DFT results

compound; symmetry; system; theory; remark; result
a-InGaZnO₄ (cooling rate 3 K/ps); -; nearest metal to an H on metal at interstitial H (charge -1); r2SCAN ΔSCF; "not checked against measurements; a learned potential made the glass; without the cell's charged background, about 0.2 eV higher per unit of positive charge; some sites include a lasting rearrangement of the glass; most sites probably have a lower form"; "Ga 2p core-level shift (CLS) averaged over 7 Ga sites and referenced to the mean Ga binding energy in the defect-free film -0.24 eV; minimum Ga 2p core-level shift (CLS) across 7 Ga sites, referenced to the mean Ga binding energy in the defect-free film -0.42 eV; Ga 2p BE shift vs. the defect-free film's Ga mean (highest of 7 sites occupied by Ga) -0.09 eV; Zn 2p core-level shift (CLS) averaged over 16 Zn sites and referenced to the mean Zn binding energy in the defect-free film -0.02 eV; minimum Zn 2p core-level shift (CLS) across 16 Zn sites, referenced to the mean Zn binding energy in the defect-free film -0.55 eV; Zn 2p BE shift vs. the defect-free film's Zn mean (highest of 16 sites occupied by Zn) 0.35 eV"
amorphous In-Ga-Zn oxide (In:Ga:Zn = 4:1:1); -; "Ga atom (neighbours O at 1.80, 1.83, 1.84 and 1.96 Å; nearest metal In at 3.06 Å; 2.61 Å from the defect) at an O vacancy (charge +2; the missing O was bonded to 2 In and 1 Ga; nearest metals In at 2.5 Å, Ga at 2.6 Å, In at 2.6 Å, In at 3.2 Å and In at 3.5 Å)"; LAK ΔSCF on r2SCAN geometries; "not checked against measurements; a learned potential made the glass; without the cell's charged background, about 0.2 eV higher per unit of positive charge"; core-electron binding energy shift ΔCEBE of Ga 2p from the Ga mean in the defect-free film 0.35 eV
amorphous Ga-Zn-O with Ga:Zn = 1:2; -; "Ga atom (with a share of the trapped electrons; neighbours O at 1.84, 1.91 and 1.94 Å; nearest metal Ga at 2.47 Å; 2.56 Å from the defect) at interstitial H (charge -1; as a hydroxyl; nearest metals Zn at 2.4 Å, Zn at 2.5 Å, Ga at 2.6 Å, Zn at 2.7 Å and Ga at 3.2 Å)"; r2SCAN ΔSCF; "not checked against measurements; a learned potential made the glass; the structure isn't a minimum in HSE06; metals trap two of the electrons, and in HSE06 such forms are almost never as stable as charge +1; includes a lasting rearrangement of the glass; without the cell's charged background, about 0.2 eV higher per unit of positive charge"; core-electron binding energy shift ΔCEBE of Ga 2p from the Ga mean in the defect-free film -0.01 eV
a-InGaZnO (In:Ga:Zn = 2:3:1); -; "Ga atom (with a share of the trapped electrons; neighbours O at 1.88, 1.90 and 1.95 Å; nearest metal In at 2.63 Å; 1.7 Å from the defect) at an O vacancy (charge 0; the missing O was bonded to 1 In, 2 Ga and 1 Zn; nearest metals In at 1.6 Å, Ga at 1.7 Å, Ga at 2.3 Å, Zn at 2.8 Å and Ga at 3.4 Å)"; r2SCAN ΔSCF; "not checked against measurements; a learned potential made the glass"; core-electron binding energy shift ΔCEBE of Ga 2p from the Ga mean in the defect-free film -0.64 eV
pseudomorphic Al₀.₂₅Ga₀.₇₅N layer on a GaN(0001) substrate; -; "Ga atom (bonded to 3 N at 1.87 Å; 2.4 Å from the defect's centre; 4.3 Å into the Al0.25Ga0.75N from the interface at the Ga face (0001) of GaN) at an N vacancy (charge +3; 3.5 Å into the Al0.25Ga0.75N from the interface at the Ga face (0001) of GaN) in a stack"; PBEsol ΔSCF on HSE06 geometries; "atoms' shifts narrowly missed their lab check; one small model of the interface; the alloy is an ordered stand-in; a final state kept from drawing electrons into an empty level"; "Ga 2p binding energy shift with respect to the same atom without the defect 1.67 eV; Ga 2p ΔBE, initial-state part (with defect minus without, same atom) 1.93 eV; Ga 2p chemical shift due to final-state effects, relative to the same atom in the defect-free system -0.26 eV"
amorphous Ga-Zn oxide (Ga:Zn = 2:1); -; "Ga atom (with a share of the trapped electrons; neighbours O at 1.87, 1.89 and 1.97 Å; nearest metal Ga at 2.43 Å; 3.09 Å from the defect) at interstitial H (charge -1; as a hydroxyl; nearest metals Ga at 2.5 Å, Ga at 2.5 Å, Ga at 2.6 Å, Ga at 3.0 Å and Ga at 3.1 Å)"; LAK ΔSCF on r2SCAN geometries; "not checked against measurements; a learned potential made the glass; metals trap two of the electrons; includes a lasting rearrangement of the glass; without the cell's charged background, about 0.2 eV higher per unit of positive charge"; core-electron binding energy shift ΔCEBE of Ga 2p from the Ga mean in the defect-free film -0.38 eV
amorphous In-Ga oxide (In:Ga = 1:5); -; nearest metal to an H on metal at an O vacancy holding two H (charge 0); LAK ΔSCF on r2SCAN geometries; "not checked against measurements; a learned potential made the glass; some sites include a lasting rearrangement of the glass"; "Ga 2p core-level shift (CLS) averaged over 16 Ga sites and referenced to the mean Ga binding energy in the defect-free film -0.28 eV; minimum Ga 2p core-level shift (CLS) across 16 Ga sites, referenced to the mean Ga binding energy in the defect-free film -0.85 eV; Ga 2p BE shift vs. the defect-free film's Ga mean (highest of 16 sites occupied by Ga) 0.28 eV; 1-sigma scatter of the Ga 2p core-electron binding energy shift (ΔCEBE) across 16 sites where the atom concerned is gallium 0.34 eV; Ga 2p XPS binding energy shift from the gallium average of the defect-free film, mean of the 5 sites coordinated to 3 O and 1 H -0.16 eV; Ga 2p XPS binding energy shift from the gallium average of the defect-free film, mean of the 10 sites coordinated to 4 O and 1 H -0.32 eV"
β-Ga2O3; C2/m; Ni on Ga's site, charge +1, on the Ga site with 6 O at 1.94 to 2.07 Å, atom: Ga with 6 O at 1.92 to 2.11 Å, 3.1 Å from the defect; HSE06 ΔSCF on r2SCAN geometries; such values missed their lab check, which had only other elements; "ΔEB(Ga 2p) relative to the same site in the perfect lattice 0.42 eV; Ga 2p binding energy minus its site-averaged value in the defect-free lattice 0.37 eV"
a-InGaZnO (In:Ga:Zn = 1:3:6); -; "Ga atom (with a share of the trapped electrons; neighbours O at 1.89, 1.90 and 2.04 Å; nearest metal Zn at 2.61 Å; 1.52 Å from the defect) at an O vacancy (charge 0; the missing O was bonded to 2 Ga and 2 Zn; nearest metals Ga at 1.5 Å, Zn at 1.6 Å, Zn at 2.3 Å, Ga at 2.7 Å and Ga at 3.5 Å)"; r2SCAN ΔSCF; "not checked against measurements; a learned potential made the glass"; core-electron binding energy shift ΔCEBE of Ga 2p from the Ga mean in the defect-free film -0.14 eV
Si₃N₄/GaN structure with polar interfaces; -; "Ga atom (bonded to 3 N at 1.95 to 1.99 Å and 1 Ga at 2.84 Å; 1.9 Å from the defect's centre; 6.0 Å into the GaN from the interface at the Ga face (0001) of GaN) at an N vacancy (charge 0; spin moment 1 μB; 6.0 Å into the GaN from the interface at the N face (000-1) of GaN) in a stack"; r2SCAN ΔSCF on HSE06 geometries; "atoms' shifts narrowly missed their lab check; one small model of the interface; the mean of any spin-split line"; ΔEB(Ga 2p) with respect to the mean EB inside the GaN without the defect -0.28 eV
monoclinic zirconia; P2₁/c, #14; Cl substitutional on O adjacent to a Ga substitutional on Zr, charge 0, on the O site with 3 Zr at 2.05 to 2.16 Å, atom: Ga with 5 O at 1.89 to 2.10 Å and 1 Cl at 2.31 Å, part of the defect; r2SCAN ΔSCF; such values missed their lab check, which had only other elements; "Ga 2p binding energy minus that of gallium substituting for zirconium in charge state -1 0.24 eV; Ga 2p initial-state CLS vs. Ga_Zr (q = -1) 0.31 eV; final-state contribution to the Ga 2p core-level shift relative to Ga on the Zr site in charge state -1 -0.07 eV"
amorphous In-Ga-Zn oxide (In:Ga:Zn = 4:2:3); -; metal with a share of the trapped electrons at an O vacancy (charge 0); HSE06 ΔSCF on r2SCAN geometries; "not checked against measurements; a learned potential made the glass; some sites may ionize in a larger cell"; "Ga 2p core-level shift (CLS) averaged over 11 Ga sites and referenced to the mean Ga binding energy in the defect-free film -0.39 eV; minimum Ga 2p core-level shift (CLS) across 11 Ga sites, referenced to the mean Ga binding energy in the defect-free film -0.83 eV; Ga 2p BE shift vs. the defect-free film's Ga mean (highest of 11 sites occupied by Ga) -0.03 eV; 1-sigma scatter of the Ga 2p core-electron binding energy shift (ΔCEBE) across 11 sites where the atom concerned is gallium 0.25 eV"
amorphous Ga-Zn oxide (Ga:Zn = 1:1); -; "Ga atom (with a share of the trapped electrons; neighbours O at 1.86 and 1.94 Å; H at 1.59 Å; nearest metal Zn at 2.39 Å; 1.39 Å from the defect) at an O vacancy with one H 2.4 Å away (charge -1; as H on metal; the missing O was bonded to 1 Ga and 2 Zn; the metals nearest to the vacant site are Ga at 1.4 Å, Zn at 1.6 Å, Zn at 1.7 Å, Ga at 3.3 Å and Ga at 3.4 Å)"; r2SCAN ΔSCF; "not checked against measurements; a learned potential made the glass; metals trap two of the electrons; without the cell's charged background, about 0.2 eV higher per unit of positive charge"; core-electron binding energy shift ΔCEBE of Ga 2p from the Ga mean in the defect-free film -0.23 eV
a-InGaZnO (In:Ga:Zn = 1:1:4); -; "Ga atom (neighbours O at 1.80, 1.81, 1.83 and 1.84 Å; nearest metal Zn at 2.99 Å), non-defective cell, melt-quench realization 5"; HSE06 ΔSCF on r2SCAN geometries; "not checked against measurements; a learned potential made the glass"; core-electron binding energy shift ΔCEBE of Ga 2p from the Ga mean in the defect-free film -0.32 eV
Al2SiO5 on GaN(0001); -; "Ga atom (bonded to 3 N at 1.90 to 1.94 Å and 1 S at 2.25 Å; bonded to the added S; 1.6 Å into the GaN from the interface at the N face (000-1) of GaN) at an N dangling bond (backed by three Ga) with S in place of the N (charge 0; 0.6 Å into the GaN from the interface at the N face (000-1) of GaN) in a stack"; r2SCAN ΔSCF on HSE06 geometries; "atoms' shifts narrowly missed their lab check; one small model of the interface"; Ga 2p binding energy shift with respect to the same atom without the defect 0.02 eV
amorphous In-Ga-O with In:Ga = 1:1; -; "Ga atom (neighbours O at 1.86, 1.87, 2.00 and 2.03 Å; H at 1.65 Å; nearest metal In at 3.05 Å; 1.65 Å from the defect) at an O vacancy holding one H (charge +1; as H on metal; the missing O was bonded to 1 In and 2 Ga; nearest metals Ga at 1.9 Å, In at 2.2 Å, Ga at 2.4 Å, Ga at 2.9 Å and Ga at 3.5 Å)"; HSE06 ΔSCF on r2SCAN geometries; "not checked against measurements; a learned potential made the glass; without the cell's charged background, about 0.2 eV higher per unit of positive charge"; core-electron binding energy shift ΔCEBE of Ga 2p from the Ga mean in the defect-free film 0.21 eV
amorphous In-Ga-O with In:Ga = 2:1; -; "Ga atom (neighbours O at 1.84, 1.89, 1.99, 2.02, 2.11 and 2.24 Å; nearest metal Ga at 2.90 Å; 2.59 Å from the defect) at interstitial H (charge +1; as a hydroxyl; nearest metals Ga at 2.6 Å, In at 2.7 Å, In at 2.8 Å, In at 2.8 Å and Ga at 3.1 Å)"; r2SCAN ΔSCF; "not checked against measurements; a learned potential made the glass; without the cell's charged background, about 0.2 eV higher per unit of positive charge"; core-electron binding energy shift ΔCEBE of Ga 2p from the Ga mean in the defect-free film 0.17 eV
SiO2 on the polar faces of Al0.25Ga0.75N; -; "Ga atom (bonded to 4 N at 1.95 to 1.97 Å; 3.5 Å from the defect's centre; 3.9 Å into the Al0.25Ga0.75N from the interface at the N face (000-1) of Al0.25Ga0.75N) at interstitial H (charge +1; 5.1 Å into the Al0.25Ga0.75N from the interface at the N face (000-1) of Al0.25Ga0.75N) in a stack"; PBEsol ΔSCF on HSE06 geometries; "atoms' shifts narrowly missed their lab check; one small model of the interface"; "Ga 2p binding energy shift with respect to the same atom without the defect 0.29 eV; Ga 2p ΔBE, initial-state part (with defect minus without, same atom) 0.29 eV; Ga 2p chemical shift due to final-state effects, relative to the same atom in the defect-free system 0.00 eV"
amorphous Ga-Zn-O with Ga:Zn = 5:1; -; "Ga atom (with a share of the trapped electrons; neighbours O at 1.86, 1.94, 1.97 and 2.02 Å; nearest metal Ga at 2.60 Å; 1.61 Å from the defect) at an O vacancy (charge 0; the missing O was bonded to 3 Ga; nearest metals Ga at 1.4 Å, Ga at 1.6 Å, Ga at 2.0 Å, Ga at 2.8 Å and Zn at 3.1 Å)"; LAK ΔSCF on r2SCAN geometries; "not checked against measurements; a learned potential made the glass"; core-electron binding energy shift ΔCEBE of Ga 2p from the Ga mean in the defect-free film -0.56 eV
amorphous Al2O3 on amorphous In3GaZn2O8; -; "Ga atom (bonded to 4 O at 1.81 to 1.86 Å; 3.4 Å from the defect's centre; 0.2 Å into the amorphous In3GaZn2O8 from the interface) at an O vacancy with added NH (charge +6; 0.6 Å into the amorphous In3GaZn2O8 from the interface) in a stack"; PBEsol ΔSCF on HSE06 geometries; "atoms' shifts narrowly missed their lab check; one small model of the interface; includes a wider rearrangement of the stack; an unsure alignment; atoms move off their sites; the passivant doesn't stay bonded at the defect"; "Ga 2p binding energy shift with respect to the same atom without the defect 0.61 eV; Ga 2p ΔBE, initial-state part (with defect minus without, same atom) 0.63 eV; Ga 2p chemical shift due to final-state effects, relative to the same atom in the defect-free system -0.02 eV"
a-InGaZnO (In:Ga:Zn = 1:2:1); -; "Ga atom (neighbours O at 1.84, 1.86, 1.94, 2.11 and 2.17 Å; nearest metal Ga at 2.87 Å; 3.05 Å from the defect) at an O vacancy (charge +2; the missing O was bonded to 1 In and 2 Ga; nearest metals In at 2.4 Å, Ga at 2.4 Å, Zn at 2.7 Å, Zn at 2.8 Å and Zn at 3.0 Å)"; LAK ΔSCF on r2SCAN geometries; "not checked against measurements; a learned potential made the glass; without the cell's charged background, about 0.2 eV higher per unit of positive charge"; core-electron binding energy shift ΔCEBE of Ga 2p from the Ga mean in the defect-free film 0.09 eV
a-InGaZnO (In:Ga:Zn = 1:4:1); -; "Ga atom (with a share of the trapped electrons; neighbours O at 1.88, 1.89 and 1.93 Å; nearest metal Ga at 2.60 Å; 1.42 Å from the defect) at an O vacancy (charge 0; the missing O was bonded to 3 Ga; nearest metals Ga at 1.4 Å, Ga at 1.7 Å, Ga at 2.4 Å, Ga at 3.5 Å and In at 3.6 Å)"; r2SCAN ΔSCF; "not checked against measurements; a learned potential made the glass"; core-electron binding energy shift ΔCEBE of Ga 2p from the Ga mean in the defect-free film -0.49 eV
amorphous Al₂O₃ on an amorphous InGaZnO₄ substrate; -; "Ga atom (bonded to 5 O at 1.81 to 2.21 Å; 3.7 Å from the defect's centre; 0.9 Å into the amorphous InGaZnO4 from the interface) at C on O's site with added H (charge +7; 4.6 Å into the amorphous InGaZnO4 from the interface) in a stack"; r2SCAN ΔSCF on HSE06 geometries; "atoms' shifts narrowly missed their lab check; one small model of the interface; includes a wider rearrangement of the stack; an unsure alignment; atoms move off their sites"; Ga 2p binding energy shift with respect to the same atom without the defect 1.80 eV
a-InGaZnO (In:Ga:Zn = 3:2:1); -; "Ga atom (neighbours O at 1.84, 1.87, 1.87 and 1.89 Å; nearest metal Ga at 3.15 Å; 1.72 Å from the defect) at an O vacancy (charge +2; the missing O was bonded to 1 In and 2 Ga; nearest metals Ga at 1.7 Å, In at 2.4 Å, Ga at 2.9 Å, Ga at 3.0 Å and In at 3.4 Å)"; r2SCAN ΔSCF; "not checked against measurements; a learned potential made the glass; includes a lasting rearrangement of the glass; without the cell's charged background, about 0.2 eV higher per unit of positive charge"; core-electron binding energy shift ΔCEBE of Ga 2p from the Ga mean in the defect-free film 0.24 eV
Al₂O₃/Al₀.₂₅Ga₀.₇₅N(0001) stack; -; "Ga atom (bonded to 3 N at 1.94 to 1.97 Å and 1 S at 2.27 Å; bonded to the added S; 1.5 Å into the Al0.25Ga0.75N from the interface at the N face (000-1) of Al0.25Ga0.75N) at an N dangling bond (backed by three Ga) with S in place of the N (charge 0; 0.5 Å into the Al0.25Ga0.75N from the interface at the N face (000-1) of Al0.25Ga0.75N) in a stack"; PBEsol ΔSCF on HSE06 geometries; "atoms' shifts narrowly missed their lab check; one small model of the interface; the glass has partly ordered"; "ΔEB(Ga 2p) with respect to the mean EB inside the Al₀.₂₅Ga₀.₇₅N without the defect 0.29 eV; initial-state component of the Ga 2p binding-energy shift, referenced to the average peak position inside the pristine Al₀.₂₅Ga₀.₇₅N 0.37 eV; total Ga 2p BE shift minus its initial-state part (ref. mean line inside defect-free Al₀.₂₅Ga₀.₇₅N) -0.08 eV"
amorphous In-Ga-O with In:Ga = 1:2; -; "Ga atom (neighbours O at 1.87, 1.88, 1.92, 1.96 and 2.13 Å; nearest metal In at 3.08 Å), non-defective cell, melt-quench realization 3"; HSE06 ΔSCF on r2SCAN geometries; "not checked against measurements; a learned potential made the glass"; core-electron binding energy shift ΔCEBE of Ga 2p from the Ga mean in the defect-free film -0.43 eV